Computed values

Fr₂CuF₅ (P4/mmm, tetragonal) was studied in PBEsol (remark: doubtful), where its energy of formation equals -2.12 eV per atom.
The (100) surface of Pd2AuGa2 (P4/mbm) (10.7 Å film) was studied in r2SCAN (remark: doubtful), where its density of states within about 0.2 eV of the Fermi level equals 0.435 states/eV per atom.
The V_P⁰ defect in Ba₂HgPSb (P1̄, triclinic) (calculated in a cell of 30 atoms) was studied in r2SCAN, where its largest shift of a host atom equals 0.649 Å.
Within HSE06, the P_In⁰ defect in InGa₂AlP₄ (Pmm2, orthorhombic) (calculated in a cell of 32 atoms) is found to have a theoretical widest gap near the Fermi level of 0.681 eV.
Within PET-MAD-S 1.6 (machine-learned potential), CaWF₆ (Fm3̄m, cubic) (remark: without LO-TO splitting) is found to have a top optical phonon of 660 cm⁻¹.
Within PBEsol, the P_O defect in fluorite PuO₂ (x_P = 3.12%) is found to have a net spin moment of the cell of 63 μB and a largest spin moment on one atom of 3.650 μB.
The As_P defect in K₄BeP₂ (R3̄m, rhombohedral) (substitution level 1/14) was studied in EV93, where its theoretical widest gap near the Fermi level equals 1.739 eV and its theoretical gap between filled and empty levels equals 1.739 eV.
Ag₄TeSeS₄ (Cm, monoclinic) was studied in PET-OMat-S (machine-learned potential), where its shear modulus (Hill average) equals 17.12 GPa, its Young's modulus (Hill average) equals 46.97 GPa, its highest zone-centre vibration of the computed cell equals 233.4 cm⁻¹, its Poisson's ratio (Hill average) equals 0.372, its longitudinal speed of sound in a polycrystal equals 3.657 km/s and its transverse speed of sound in a polycrystal equals 1.652 km/s.
Within HSE06, Sc₂ZnAl₃ (R3̄m, rhombohedral) is found to have a theoretical band gap of 0.00 eV.
Within r2SCAN, SrMoF₆ (I4/m, tetragonal) is found to have a net moment of 0.25 μB per atom.
KGeNO(100) (Pca2₁, orthorhombic) (11.5 Å slab) was studied in r2SCAN+rVV10, where its ionization potential equals 5.01 eV.
Within HSE12, Ta₂RuN₃ (P6̄2m, hexagonal) is found to have a density of states within about 0.2 eV of the Fermi level of 0.234 states/eV per atom.
CoAuSn₄(101) (P4/mmm, tetragonal) (14.8 Å slab) was studied in BEEF-vdW (remark: doubtful: it includes the strain energy of another functional's geometry), where its surface energy equals 0.40 J/m².
Within HSE12s+SOC, GaAl₄PAs₄(100) (Imm2, orthorhombic) (8.0 Å slab) is found to have an ionization potential of 5.89 eV.
Y₃PdZn₂ (P4/mmm, tetragonal) was studied in PBEsol, where its density of states within about 0.4 eV of the Fermi level equals 0.700 states/eV per atom.
Within r2SCAN+D3(BJ), a free-standing 2D crystal of LaAuSTe (R3̄m, rhombohedral) (N = 2 layers) is found to have a cleavage energy of 0.39 J/m².